Simulation summary

Calculations on the acid dissociation [Cr(C2H4NO2)(H2O)4]²⁺ ⇌ [Cr(C2H4NO2)(OH)(H2O)3]⁺ + H⁺ in water (ligand, in any protonation state: glycinate) with r²SCAN-D4/SMD//B3LYP-D4 with 12 explicit outer waters (remark: the same calculation in ωB97M-V/SMD missed its lab check; the method's mean absolute error on like measurements is 2.6 log units) yield an acidity constant pK_a at 25 °C of 1.9.
With ωB97M-V/SMD//B3LYP-D4 with 12 explicit outer waters, we obtain for the aqueous equilibrium [TaO(C6H4O2)(OH)2(H2O)]⁻ ⇌ [TaO(C6H4O2)(OH)3]²⁻ + H⁺ (ligand, in any protonation state: catecholate) (remark: this method missed its lab check; the method's mean absolute error on like measurements is 1.6 log units) an acidity constant pK_a at 25 °C of 7.0 and a ΔG° of reaction at 25 °C of 40.2 kJ mol⁻¹.
Calculations on the aqueous equilibrium [Pb(C3H2O4)(H2O)3] + 2 H2O ⇌ [Pb(C3H2O4)(OH)(H2O)4]⁻ + H⁺ (ligand, in any protonation state: malonate) with r²SCAN-D4/SMD//B3LYP-D4 with 12 explicit outer waters (remark: the same calculation in ωB97M-V/SMD missed its lab check; the method's mean absolute error on like measurements is 2.6 log units) yield an acidity constant pK_a at 25 °C of 7.8.
With r²SCAN-D4/SMD//B3LYP-D4 with 12 explicit outer waters, we obtain for the acid dissociation [Mn(C2O4)(H2O)4] ⇌ [Mn(C2O4)(OH)(H2O)3]⁻ + H⁺ in water (ligand, in any protonation state: oxalate) (remark: the same calculation in ωB97M-V/SMD missed its lab check; the method's mean absolute error on like measurements is 2.6 log units) an acidity constant pK_a at 25 °C of 7.8.
With PBE0-D3(BJ)/SMD//B3LYP-D4 with 12 explicit outer waters, we obtain for the aqueous dissociation step [Ce(C10H12N2O8)(H2O)2]⁻ = [Ce(C10H12N2O8)(OH)]²⁻ + H2O + H⁺ (ligand, in any protonation state: ethylenediaminetetraacetate) (remark: the same calculation in ωB97M-V/SMD missed its lab check; the method's mean absolute error on like measurements is 2.2 log units) an acidity constant pK_a at 25 °C of 9.4.
With ωB97M-V/SMD//B3LYP-D4 with no outer waters and a literature proton hydration energy, we obtain for the aqueous-phase reaction B(C2H3O2)(OH)2 + H2O → B(C2H3O2)(OH)3⁻ + H⁺ (ligand, in any protonation state: acetate) (remark: this method missed its lab check; the method's mean absolute error on like measurements is 4.1 log units) an acidity constant pK_a at 25 °C of 4.2 and a ΔG° of reaction at 25 °C of 23.8 kJ mol⁻¹.
Calculations on the reaction [Y(C4H4O6)(H2O)5]⁺(aq) ⇌ [Y(C4H3O6)(H2O)5](aq) + H⁺(aq) (ligand, in any protonation state: L-tartrate) with PBE0-D3(BJ)/SMD//B3LYP-D4 with 12 explicit outer waters (remark: the same calculation in ωB97M-V/SMD missed its lab check; the method's mean absolute error on like measurements is 2.2 log units) yield an acidity constant pK_a at 25 °C of 6.6.
With ωB97M-V/SMD//B3LYP-D4 with no outer waters and a literature proton hydration energy, we obtain for the aqueous equilibrium [Ce(HSO4)(H2O)8]³⁺ ⇌ [Ce(SO4)(H2O)7]²⁺ + H2O + H⁺ (ligand, in any protonation state: sulfate) (remark: this method missed its lab check; the method's mean absolute error on like measurements is 4.1 log units) an acidity constant pK_a at 25 °C of -15.0 and a ΔG° of reaction at 25 °C of -85.5 kJ mol⁻¹.
With PBE0-D3(BJ)/SMD//B3LYP-D4 with no outer waters and a literature proton hydration energy, we obtain for the reaction [Sn(C5H7O2)(H2O)2]⁺(aq) ⇌ [Sn(C5H7O2)(OH)(H2O)](aq) + H⁺(aq) (ligand, in any protonation state: acetylacetonate) (remark: the same calculation in ωB97M-V/SMD missed its lab check; the method's mean absolute error on like measurements is 4.1 log units) an acidity constant pK_a at 25 °C of 6.2.
Calculations on the acid dissociation [Au(CH2N5)(H2O)] ⇌ [Au(CH2N5)(OH)]⁻ + H⁺ in water (ligand, in any protonation state: 5-aminotetrazolate) with PBE0-D3(BJ)/SMD//B3LYP-D4 with no outer waters and a literature proton hydration energy (remark: the same calculation in ωB97M-V/SMD missed its lab check; the method's mean absolute error on like measurements is 4.1 log units) yield an acidity constant pK_a at 25 °C of 5.7.
Calculations on the aqueous equilibrium [Y(C6H4O2)(H2O)6]⁺ ⇌ [Y(C6H4O2)(OH)(H2O)5] + H⁺ (ligand, in any protonation state: catecholate) with r²SCAN-D4/SMD//B3LYP-D4 with 12 explicit outer waters (remark: the same calculation in ωB97M-V/SMD missed its lab check; the method's mean absolute error on like measurements is 2.6 log units) yield an acidity constant pK_a at 25 °C of 8.6.
With PBE0-D3(BJ)/SMD//B3LYP-D4 with no outer waters and a literature proton hydration energy, we obtain for the aqueous equilibrium [Ce(C3H3O4)(H2O)7]³⁺ ⇌ [Ce(C3H3O4)(OH)(H2O)6]²⁺ + H⁺ (ligand, in any protonation state: malonate) (remark: the same calculation in ωB97M-V/SMD missed its lab check; the method's mean absolute error on like measurements is 4.1 log units) an acidity constant pK_a at 25 °C of -6.1.